Simulation summary

crystal	space group	functional	result
Tl2AgU2Te6	C2/m	r2SCAN+rVV10	me* at 8° from a 0.62 m_0; electron effective mass along the b axis 1.5 m_0; effective mass of electrons at an angle of 8° to the normal of the ab plane 2.6 m_0
Cs3SiF7	P4/mbm	DFT (r2SCAN)	enthalpy of formation -3.33 eV per atom
Ti5Zn3	P4/mmm	DFT (r2SCAN)	minimum titanium–zinc bond distance d_min 2.75 Å
orthorhombic Ca3AsN	-	DFT (r2SCAN)	effective mass of electrons 0.45 m_0
Cs3RbAg2Sb2	Pm	r2SCAN+rVV10	minimum silver–antimony bond distance d_min 2.69 Å; minimum cesium–antimony bond distance d_min 3.80 Å; minimum cesium–rubidium bond distance d_min 3.82 Å; minimum rubidium–antimony bond distance d_min 3.82 Å; minimum cesium–silver bond distance d_min 3.86 Å
SrRh2Al8	Pbam	DFT (r2SCAN)	ρλ product along the least favorable axis 140 ×10⁻¹⁶ Ω m²
Mn3SnO8	R-3m	r2SCAN+U	valence-band hole effective mass within the ab plane 3.5 m_0; c-axis hole effective mass 18 m_0
Co(H2PO2)Cl·H2O	Pbca	r2SCAN+U+rVV10	O 2p PDOS per atom integrated over occupied states 5.1; VBM-referenced center of mass of the occupied O 2p partial DOS -3.80 eV; Cl 3p PDOS per atom integrated over occupied states 5.7; VBM-referenced center of mass of the occupied Cl 3p partial DOS -1.71 eV